Computed values

formula, system, method, monoclinic angle [degrees], volume per cation site [Å³]
yttrium and hydrogen co-doped monoclinic ZrO2 (P21/c) with cation-site and anion-site dopant fractions of 6.25% and 3.12% respectively, "stress-free, one quasi-random Zr30Y2O62H2 cell", r²SCAN+rVV10, 99.2, 35.39
"yttrium and vanadium co-doped HfO2, monoclinic P21/c polymorph, 9.38% and 9.38% of cation sites respectively", "stress-free, one quasi-random Hf26Y3V3O64 cell", r²SCAN+rVV10, 98.4, 34.55
"magnesium and tungsten co-doped HfO2, monoclinic P21/c polymorph, 3.12% and 3.12% of cation sites respectively", "stress-free, one quasi-random Hf30MgWO64 cell", r²SCAN+rVV10, 99.2, 34.08
"Ho-doped m-ZrO2 (P21/c), 18.8 cat% Ho, with 4.69% compensating O vacancies", "stress-free, one quasi-random Zr26Ho6O61 cell", r²SCAN+rVV10, 98.5, 35.97